Simulation summary

| Compound | Case | Functional | Remark | Initial-state W 4f binding-energy shift caused by the defect (mean over 2 atoms 2.0 Å from the defect's centre) [eV] | Initial-state W 4f binding-energy shift caused by the defect (one atom 2.1 Å from the defect's centre) [eV] | Initial-state W 4f binding-energy shift caused by the defect (one atom 2.2 Å from the defect's centre) [eV] | Initial-state W 4f binding-energy shift caused by the defect (mean over 2 atoms 2.5 Å from the defect's centre) [eV] | Initial-state W 4f binding-energy shift caused by the defect (mean over 3 atoms 3.5 Å from the defect's centre, the lower in value of 2 sorts there) [eV] | Initial-state W 4f binding-energy shift caused by the defect (one atom 3.5 Å from the defect's centre, the higher in value of 2 sorts there) [eV] |
|---|---|---|---|---|---|---|---|---|---|
| orthorhombic Hf0.5Zr0.5O2 between W(001) electrodes with 6.0 more O per nm² | interstitial O (3.0 Å into the electrode from the electrode's outer plane that the polarization points towards; nearest its centre are O at 0.0 Å, W at 2.0 Å and W at 2.0 Å) in a stack | PBEsol on r2SCAN geometries | atoms' shifts narrowly missed their lab check; one small model of the interface; the stack has a lower, rebuilt form | 0.23 | 0.38 | 0.39 | 0.22 | 0.02 | 0.07 |